KLi3GeS4 (P-1, #2) by DFT (r2SCAN) -> volume 21 A^3/atom
Na2Sr3NpO6 (C2/m, #12) by DFT (r2SCAN) -> volume 16 A^3/atom